{"compound": "Pb2AlNbO6", "space_group": "Amm2", "method": "DFT-LDA", "energy of formation [eV per atom]": -2.5}
{"compound": "AgCuNiAl", "space_group": "F-43m", "method": "DFT (PBE)", "lowest optical phonon at the zone centre (negative if imaginary) [cm⁻¹]": 138.3}